With DFT (PBEsol), we obtain for TiTa2NbC4 [Cm] (-1.5% biaxial strain in the (010) plane) a calculated band gap of 0.0 eV.